Simulation summary

Calculations on TiPtZnIn (F4̄3m) with GGA-PBEsol yield an E_f of -0.44 eV atom⁻¹.
Calculations on TiRu4 (I4/m) with mBEEF (remark: doubtful: it includes the strain energy of another functional's geometry) yield an E_f of -0.14 eV atom⁻¹.